Calculated properties

Formula  Space group  Case  Theory  Result
ZrOs2  P63/mmc  (0001) surface, ending in half a plane of Zr over Os and, on the other side, ending in half a plane of Zr over 3 Os  r²SCAN  mean E_surf 2.96 J/m²; average of the principal surface stresses (mean of both faces, tension positive) 3.6 N/m
Ba4HfTi3O12  I4mm  (100) surface, ending in HfTi3O8 over Ba4O4 and, on the other side, ending in Ba4O4 over HfTi3O8  r²SCAN  mean E_surf 1.14 J/m²; occupied surface-state level above the bulk VBM 0.97 eV; average of the principal surface stresses (mean of both faces, tension positive) 2.0 N/m
Li2Ca (111) surface  Fd-3m, No. 227  Ca-terminated, with Li beneath and, on the other side, terminated by 3 Li, with Ca beneath  r²SCAN  mean E_surf 0.53 J/m²; average of the principal surface stresses (mean of both faces, tension positive) 0.0 N/m
MgMnPd6 (101) surface  I4mm, No. 107  Pd-terminated, with Pd, Pd and Mg beneath and, on the other side, Pd-terminated, with Pd and Mn beneath  r²SCAN  mean E_surf 1.76 J/m²; average of the principal surface stresses (mean of both faces, tension positive) 1.3 N/m